interstitial H near the interface of amorphous SiO2 on amorphous InGaZnO4 (model 2) (4.0 Å into the amorphous SiO2 from interface 2, bonded to 1 O at charge +1, bonded to 1 Si at charge -1) was studied in HISS (remark: one site in one model; a metastable level in HSE06; the same calculation in HSE06 missed its lab check), where its 0/-1 CTL referenced to the VBM of amorphous InGaZnO₄ equals 3.13 eV.
Within TASK, O-deficient site (V_O) with added S close to the a-Al₂O₃/a-InGaZnO₄ interface (a-InGaZnO₄ side of interface 1, d = 2.4 Å) (remark: one site in one model; the glass itself may hold the carrier; includes a wider rearrangement of the stack; the same calculation in HSE06 missed its lab check) is found to have a +4/0 CTL referenced to the VBM of amorphous InGaZnO₄ of 0.80 eV and a +2/0 CTL referenced to the VBM of amorphous InGaZnO₄ of 0.75 eV.